Computed values

1. baddeleyite (zirconium oxide), Ta_Zr-O_i complex, charge 0, spin 1/2, about C1 symmetry, nucleus: Zr with 8 O at 2.05 to 2.39 Å, 2.19 Å from the atom with the most spin: PBEsol on HSE06 geometries (remark: this charge is never the stable one; the isotropic part lacks core polarization) axial hyperfine parameter b of ⁹¹Zr (defined by A∥ = a + 2b) 0.34 MHz
2. ordered Hf0.5Zr0.5O2 [Pc], Mg_Hf-Va_O complex, polar orthorhombic phase, Hf and Zr in alternate (001) planes, charge -1, spin 1/2, on the O site with 2 Hf and 1 Zr at a mean 2.11 Å, about C1 symmetry, nucleus: Zr with 6 O at 2.02 to 2.23 Å, with the most spin: PBEsol on HSE06 geometries (remark: the isotropic part lacks core polarization) axial hyperfine parameter b of ⁹¹Zr (defined by A∥ = a + 2b) -11.6 MHz